Q: What does HSE06 at r2SCAN's lattice give for B on Si's site next to Te on Si's site in diamond cubic Si (Fd-3m) (charge 0, Cs but nearly C3v symmetry, local vibrational mode: the highest of 2)?
A: The harmonic vibrational frequency (64-site supercell, single k-point) is 670 1/cm.

Task: estimate the r2SCAN+rVV10 result for a loss peak (mostly the antisymmetric deformation of CH3 bonded to N) in the infrared difference spectrum (after less before, reacting groups only, field normal to the surface, 20 cm-1 line width) of the step O-H* + O-SiMe2(NMe2)* → (O)2SiMe2* + HNMe2 (earlier: SiMe2(NMe2)2 binds at O-H and loses NMe2 as HNMe2) on amorphous SiO2 with 4.1 OH per nm² (1.5 nm² cell) (remark: such values missed their lab check in r2SCAN+rVV10; one small patch, and a learned potential made the glass; the product may have lower forms).
Answer: band position (harmonic approximation) 1490 1/cm